Calculated properties

According to HSE06-D3(BJ)//r2SCAN+rVV10, a neutral S atom on Si's site in clean Si(001)-2×1 with a lateral cell of four dimers (1.18 nm² supercell) (remark: r2SCAN+rVV10 missed its lab check; includes a rearrangement of the surface; its electronic state is in doubt) has a ΔE(9→4) between dimer rows, negative when favorable of -0.38 eV and an E(layer 4, under a dimer row) − E(layer 9) of -1.63 eV.